Simulation summary

| crystal | case | functional | remark | result |
|---|---|---|---|---|
| amorphous oxide with a metal composition of In:Ga:Zn = 2:1:2 | O atom (bonded to 2 In and 1 Zn; 2.45 Å from the defect) at an O vacancy with one H 2.2 Å away (charge -1; as H on metal; the missing O was bonded to 3 In and 1 Ga; the metals nearest to the vacant site are Ga at 1.6 Å, In at 2.2 Å, In at 2.5 Å, In at 2.5 Å and Ga at 3.4 Å) | LAK on r2SCAN geometries | such values missed their lab check; a learned potential made the glass; it may ionize in a larger cell; metals trap two of the electrons, and in HSE06 such forms are almost never as stable as charge +1 | nuclear quadrupole coupling constant C_Q of ¹⁷O 4.03 MHz |
| amorphous In-Ga-O with In:Ga = 1:1 | O atom (bonded to 3 Ga; 2.48 Å from the defect) at an O vacancy holding two H (charge +2; as one H on metal and a hydroxyl; the missing O was bonded to 2 In and 2 Ga; nearest metals Ga at 2.0 Å, In at 2.3 Å, Ga at 2.3 Å, In at 3.0 Å and In at 3.3 Å) | LAK on r2SCAN geometries | such values missed their lab check; a learned potential made the glass | nuclear quadrupole coupling constant C_Q of ¹⁷O 5.46 MHz |
| amorphous In-Zn-O with In:Zn = 5:1 | O atom (bonded to 3 In and 1 Zn; to 5 In without the defect; 2.31 Å from the defect) at an O vacancy (charge +2; the missing O was bonded to 3 In and 1 Zn; nearest metals Zn at 1.3 Å, In at 2.3 Å, In at 2.4 Å, In at 2.9 Å and Zn at 3.2 Å) | r2SCAN | such values missed their lab check; a learned potential made the glass; includes a lasting rearrangement of the glass | nuclear quadrupole coupling constant C_Q of ¹⁷O 3.55 MHz; electric field gradient asymmetry parameter 0.40 |
| amorphous oxide with a metal composition of In:Ga:Zn = 4:1:1 | O atom (bonded to 4 In; 3.63 Å from the defect) at interstitial H (charge +1; as a hydroxyl; nearest metals In at 2.7 Å, Zn at 2.7 Å, Zn at 2.8 Å, In at 2.8 Å and In at 2.9 Å) | r2SCAN | such values missed their lab check; a learned potential made the glass | nuclear quadrupole coupling constant C_Q of ¹⁷O 1.56 MHz; electric field gradient asymmetry parameter 0.89 |
| amorphous Ga-Zn-O with Ga:Zn = 1:5 | O atom (bonded to 2 Ga and 1 Zn; 3.52 Å from the defect) at an O vacancy holding one H (charge +1; as H on metal; the missing O was bonded to 1 Ga and 3 Zn; nearest metals Ga at 1.8 Å, Zn at 2.1 Å, Zn at 2.6 Å, Zn at 2.8 Å and Ga at 3.2 Å) | HSE06 on r2SCAN geometries | such values missed their lab check; a learned potential made the glass | nuclear quadrupole coupling constant C_Q of ¹⁷O 5.75 MHz |
| amorphous Ga-Zn-O with Ga:Zn = 5:1 | O atom (bonded to 4 Ga; 2.83 Å from the defect) at an O vacancy holding two H (charge 0; as two H on metals; the missing O was bonded to 3 Ga; nearest metals Ga at 1.9 Å, Ga at 2.1 Å, Ga at 2.6 Å, Ga at 3.0 Å and Ga at 3.4 Å) | LAK on r2SCAN geometries | such values missed their lab check; a learned potential made the glass | nuclear quadrupole coupling constant C_Q of ¹⁷O 2.94 MHz |
| amorphous oxide with a metal composition of In:Ga:Zn = 1:4:1 | O atom (bonded to 3 Ga; 2.69 Å from the defect) at an O vacancy holding one H (charge -1; as H on metal; the missing O was bonded to 1 In and 2 Ga; nearest metals In at 1.7 Å, Ga at 1.9 Å, Ga at 1.9 Å, Ga at 3.2 Å and Ga at 3.6 Å) | r2SCAN | such values missed their lab check; a learned potential made the glass; metals trap two of the electrons, and in HSE06 such forms are almost never as stable as charge +1 | nuclear quadrupole coupling constant C_Q of ¹⁷O 5.75 MHz; electric field gradient asymmetry parameter 0.25 |
| amorphous In-Ga-O with In:Ga = 1:2 | O atom (bonded to 2 In and 2 Ga; 3.32 Å from the defect) at interstitial H (charge +1; as a hydroxyl; nearest metals Ga at 2.3 Å, In at 2.7 Å, Ga at 3.1 Å, In at 3.3 Å and Ga at 3.3 Å) | r2SCAN | such values missed their lab check; a learned potential made the glass | nuclear quadrupole coupling constant C_Q of ¹⁷O 1.52 MHz; electric field gradient asymmetry parameter 0.60 |
| amorphous In-Ga-O with In:Ga = 2:1 | O atom (bonded to 3 In; 3.56 Å from the defect) at an O vacancy (charge 0; the missing O was bonded to 2 In and 1 Ga; nearest metals Ga at 1.5 Å, In at 1.9 Å, In at 2.4 Å, In at 3.2 Å and Ga at 3.3 Å) | r2SCAN | such values missed their lab check; a learned potential made the glass | nuclear quadrupole coupling constant C_Q of ¹⁷O 6.29 MHz; electric field gradient asymmetry parameter 0.23 |
| amorphous In-Ga-Zn oxide (In:Ga:Zn = 3:2:1) | O atom (bonded to 3 In; 3.19 Å from the defect) at interstitial H (charge -1; as a hydroxyl; nearest metals Ga at 2.4 Å, In at 2.8 Å, Zn at 2.9 Å, Zn at 3.0 Å and Ga at 3.6 Å) | HSE06 on r2SCAN geometries | such values missed their lab check; a learned potential made the glass; it may ionize in a larger cell; metals trap two of the electrons, and in HSE06 such forms are almost never as stable as charge +1; includes a lasting rearrangement of the glass | nuclear quadrupole coupling constant C_Q of ¹⁷O 5.60 MHz |
| amorphous In-Ga-O with In:Ga = 1:5 | O atom (bonded to 1 In and 2 Ga; 3.77 Å from the defect) at an O vacancy holding one H (charge -1; as H on metal; the missing O was bonded to 1 In and 2 Ga; nearest metals Ga at 1.6 Å, Ga at 2.0 Å, In at 2.2 Å, Ga at 3.3 Å and Ga at 3.3 Å) | r2SCAN | such values missed their lab check; a learned potential made the glass; metals trap two of the electrons, and in HSE06 such forms are almost never as stable as charge +1 | nuclear quadrupole coupling constant C_Q of ¹⁷O 4.61 MHz; electric field gradient asymmetry parameter 0.03 |
| amorphous In-Zn-O with In:Zn = 1:3 | O atom (bonded to 1 In and 3 Zn at 1.95 to 2.08 Å) (the higher in coupling of 2 such), undefected host, quenched structure no. 5 | r2SCAN with semicore states | such values missed their lab check; a learned potential made the glass | nuclear quadrupole coupling constant C_Q of ¹⁷O 2.12 MHz |
| amorphous oxide with a metal composition of In:Ga:Zn = 10:1:1 | O atom (bonded to 3 In and 1 Zn at 1.97 to 2.34 Å), undefected host, quenched structure no. 6 | LAK on r2SCAN geometries | such values missed their lab check; a learned potential made the glass; the sign means little, as η is near 1 | nuclear quadrupole coupling constant C_Q of ¹⁷O 1.66 MHz |
| amorphous In-Zn-O with In:Zn = 2:1 | O atom (bonded to 2 In and 2 Zn; 2.90 Å from the defect) at an O vacancy with one H 2.8 Å away (charge -1; as H on metal; the missing O was bonded to 3 In; the metals nearest to the vacant site are In at 1.4 Å, Zn at 2.0 Å, Zn at 2.4 Å, In at 2.5 Å and Zn at 3.2 Å) | HSE06 on r2SCAN geometries | such values missed their lab check; a learned potential made the glass; the structure isn't a minimum in HSE06; it may ionize in a larger cell; metals trap two of the electrons, and in HSE06 such forms are almost never as stable as charge +1; the sign means little, as η is near 1 | nuclear quadrupole coupling constant C_Q of ¹⁷O 1.91 MHz |
| amorphous In-Ga-O with In:Ga = 3:1 | O atom (bonded to 2 In and 1 Ga; to 1 In and 2 Ga without the defect; 2.75 Å from the defect) at an O vacancy holding one H (charge -1; as H on metal; the missing O was bonded to 2 In and 2 Ga; nearest metals Ga at 1.8 Å, In at 2.3 Å, In at 2.6 Å, Ga at 3.4 Å and Ga at 3.5 Å) | HSE06 on r2SCAN geometries | such values missed their lab check; a learned potential made the glass; the structure isn't a minimum in HSE06; it may ionize in a larger cell; metals trap two of the electrons, and in HSE06 such forms are almost never as stable as charge +1; includes a lasting rearrangement of the glass | nuclear quadrupole coupling constant C_Q of ¹⁷O 5.83 MHz |
| amorphous oxide with a metal composition of In:Ga:Zn = 2:3:1 | O atom (bonded to 2 In, 1 Ga and 1 Zn at 1.88 to 2.26 Å), undefected host, quenched structure no. 6 | LAK on r2SCAN geometries | such values missed their lab check; a learned potential made the glass | nuclear quadrupole coupling constant C_Q of ¹⁷O -1.58 MHz |
| amorphous Ga2O3 | O atom (bonded to 3 Ga; 2.61 Å from the defect) at an O vacancy holding one H (charge -1; as H on metal; the missing O was bonded to 3 Ga; nearest metals Ga at 1.7 Å, Ga at 1.7 Å, Ga at 2.0 Å, Ga at 3.3 Å and Ga at 3.3 Å) | LAK on r2SCAN geometries | such values missed their lab check; a learned potential made the glass; metals trap two of the electrons | nuclear quadrupole coupling constant C_Q of ¹⁷O -4.66 MHz |
| amorphous oxide with a metal composition of In:Ga:Zn = 1:3:2 | O atom (bonded to 2 Ga and 1 Zn; 3.13 Å from the defect) at an O vacancy (charge 0; the missing O was bonded to 2 Ga and 1 Zn; nearest metals Ga at 1.7 Å, Ga at 1.7 Å, Zn at 2.8 Å, Ga at 3.2 Å and Ga at 3.3 Å) | HSE06 on r2SCAN geometries | such values missed their lab check; a learned potential made the glass | nuclear quadrupole coupling constant C_Q of ¹⁷O 5.00 MHz |
| amorphous oxide with a metal composition of In:Ga:Zn = 3:1:2 | O atom (bonded to 1 In, 1 Ga and 1 Zn; 3.49 Å from the defect) at an O vacancy (charge +2; the missing O was bonded to 1 In, 2 Ga and 1 Zn; nearest metals Zn at 2.2 Å, Ga at 2.3 Å, Ga at 2.4 Å, In at 2.5 Å and Zn at 3.4 Å) | r2SCAN | such values missed their lab check; a learned potential made the glass | nuclear quadrupole coupling constant C_Q of ¹⁷O 5.11 MHz; electric field gradient asymmetry parameter 0.30 |
| amorphous Ga-Zn-O with Ga:Zn = 1:1 | O atom (bonded to 2 Ga; 3.88 Å from the defect) at interstitial H (charge +1; as a hydroxyl; nearest metals Ga at 2.4 Å, Ga at 2.5 Å, Zn at 2.8 Å, Zn at 2.8 Å and Ga at 3.0 Å) | HSE06 on r2SCAN geometries | such values missed their lab check; a learned potential made the glass | nuclear quadrupole coupling constant C_Q of ¹⁷O -5.78 MHz |
| amorphous In-Zn-O with In:Zn = 1:5 | O atom (bonded to 1 In and 3 Zn; to 2 In and 2 Zn without the defect; 3.63 Å from the defect) at interstitial H (charge -1; as H on metal; nearest metals Zn at 1.7 Å, In at 1.9 Å, Zn at 2.7 Å, Zn at 2.8 Å and Zn at 3.0 Å) | HSE06 on r2SCAN geometries | such values missed their lab check; a learned potential made the glass; usually not the lowest form at this charge; includes a lasting rearrangement of the glass | nuclear quadrupole coupling constant C_Q of ¹⁷O 2.33 MHz |
| amorphous In2O3 | O atom (bonded to 4 In; to 3 In without the defect; 3.33 Å from the defect) at an O vacancy (charge +2; the missing O was bonded to 3 In; nearest metals In at 2.2 Å, In at 2.3 Å, In at 2.4 Å, In at 3.1 Å and In at 3.2 Å) | r2SCAN | such values missed their lab check; a learned potential made the glass | nuclear quadrupole coupling constant C_Q of ¹⁷O 2.34 MHz; electric field gradient asymmetry parameter 0.60 |
| amorphous In-Zn oxide (In:Zn = 1:2) | O atom (bonded to 2 In and 2 Zn at 2.00 to 2.20 Å), defect-free, quenched sample 7 | LAK on r2SCAN geometries | such values missed their lab check; a learned potential made the glass | nuclear quadrupole coupling constant C_Q of ¹⁷O -2.52 MHz |
| amorphous oxide with a metal composition of In:Ga:Zn = 2:1:1 | O atom (bonded to 2 In, 1 Ga and 1 Zn; 3.38 Å from the defect) at an O vacancy with one H 2.6 Å away (charge -1; as H on metal; the missing O was bonded to 1 In, 1 Ga and 2 Zn; the metals nearest to the vacant site are Ga at 1.6 Å, In at 1.7 Å, Zn at 2.2 Å, Zn at 2.3 Å and Zn at 3.6 Å) | HSE06 on r2SCAN geometries | such values missed their lab check; a learned potential made the glass; metals trap two of the electrons, and in HSE06 such forms are almost never as stable as charge +1 | nuclear quadrupole coupling constant C_Q of ¹⁷O -1.77 MHz |
| amorphous In-Zn-O with In:Zn = 1:1 | O atom (bonded to 1 In and 2 Zn; 2.89 Å from the defect) at an O vacancy (charge +2; the missing O was bonded to 4 In; nearest metals In at 2.6 Å, In at 2.7 Å, In at 2.7 Å, In at 2.8 Å and Zn at 3.4 Å) | r2SCAN | such values missed their lab check; a learned potential made the glass; includes a lasting rearrangement of the glass | nuclear quadrupole coupling constant C_Q of ¹⁷O 4.75 MHz; electric field gradient asymmetry parameter 0.27 |
| amorphous Ga-Zn oxide (Ga:Zn = 2:1) | O atom (bonded to 2 Ga and 2 Zn; 3.70 Å from the defect) at interstitial H (charge +1; as a hydroxyl; nearest metals Ga at 2.3 Å, Zn at 2.4 Å, Ga at 2.5 Å, Ga at 2.5 Å and Zn at 2.6 Å) | HSE06 on r2SCAN geometries | such values missed their lab check; a learned potential made the glass | nuclear quadrupole coupling constant C_Q of ¹⁷O 3.68 MHz |
| amorphous oxide with a metal composition of In:Ga:Zn = 5:1:6 | O atom (bonded to 3 In and 1 Zn at 2.19 to 2.27 Å), undefected host, quenched structure no. 7 | LAK on r2SCAN geometries | such values missed their lab check; a learned potential made the glass | nuclear quadrupole coupling constant C_Q of ¹⁷O 2.79 MHz |
| amorphous Ga-Zn oxide (Ga:Zn = 1:2) | O atom (bonded to 1 Ga and 2 Zn at 1.81 to 1.93 Å) (the higher in coupling of 2 such), defect-free, quenched sample 7 | LAK on r2SCAN geometries | such values missed their lab check; a learned potential made the glass | nuclear quadrupole coupling constant C_Q of ¹⁷O 4.52 MHz |
| amorphous oxide with a metal composition of In:Ga:Zn = 1:3:6 | O atom (neighbours Ga at 1.84 Å (which has 4 O), Zn at 1.94 Å (4 O), Zn at 1.98 Å (3 O), Zn at 2.30 Å (4 O); 2.55 Å from the defect) at interstitial H (charge -1; as H on metal; nearest metals Zn at 1.7 Å, Zn at 1.7 Å, Ga at 2.9 Å, Zn at 3.1 Å and Ga at 3.4 Å) | r2SCAN | such values missed their lab check; a learned potential made the glass; usually not the lowest form at this charge | nuclear quadrupole coupling constant C_Q of ¹⁷O -3.14 MHz; electric field gradient asymmetry parameter 0.88 |
| amorphous oxide with a metal composition of In:Ga:Zn = 1:2:1 | O atom (bonded to 1 In, 1 Ga and 1 Zn; 3.09 Å from the defect) at an O vacancy with one H 2.4 Å away (charge -1; as H on metal; the missing O was bonded to 3 Ga; the metals nearest to the vacant site are Ga at 1.4 Å, Zn at 2.0 Å, Ga at 2.3 Å, Zn at 3.0 Å and Ga at 3.2 Å) | LAK on r2SCAN geometries | such values missed their lab check; a learned potential made the glass; metals trap two of the electrons, and in HSE06 such forms are almost never as stable as charge +1 | nuclear quadrupole coupling constant C_Q of ¹⁷O 4.15 MHz |
| amorphous oxide with a metal composition of In:Ga:Zn = 5:1:3 | O atom (neighbours Zn at 1.95 Å (which has 4 O), In at 2.10 Å (5 O), In at 2.20 Å (5 O), In at 2.37 Å (6 O); 1.8 Å from the defect) at an O vacancy (charge +2; the missing O was bonded to 2 In and 2 Zn; nearest metals Zn at 1.8 Å, Zn at 2.0 Å, In at 2.4 Å, In at 2.4 Å and Ga at 3.1 Å) | r2SCAN | such values missed their lab check; a learned potential made the glass; includes a lasting rearrangement of the glass; the sign means little, as η is near 1 | nuclear quadrupole coupling constant C_Q of ¹⁷O -1.44 MHz; electric field gradient asymmetry parameter 0.83 |
| amorphous InGaZnO4 | O atom (bonded to 2 In, 1 Ga and 1 Zn; to 3 In and 1 Zn without the defect; 3.80 Å from the defect) at an O vacancy with one H 3.5 Å away (charge -1; as H on metal; the missing O was bonded to 3 In and 1 Zn; the metals nearest to the vacant site are Zn at 1.5 Å, Zn at 1.7 Å, Zn at 1.8 Å, Zn at 2.4 Å and Zn at 3.2 Å) | LAK on r2SCAN geometries | such values missed their lab check; a learned potential made the glass; metals trap two of the electrons, and in HSE06 such forms are almost never as stable as charge +1; includes a lasting rearrangement of the glass | nuclear quadrupole coupling constant C_Q of ¹⁷O 2.23 MHz |